Computed values

## yttrium tantalum oxide (YTaO4) (space group P2_1, No. 4)
DFT-PBEsol results
minimum distance from Y to its nearest neighbors: 2.157 Å
distance from yttrium to the furthest atom in its first coordination sphere: 2.468 Å